Calculated properties

Formula  Symmetry  Functional  Formation energy per atom [eV atom⁻¹]
Hf₂Mn₃Si  R3̄m, #166  DFT-r2SCAN  -0.40
TiPtCu₂  Pmn2₁, #31  DFT-r2SCAN  -0.50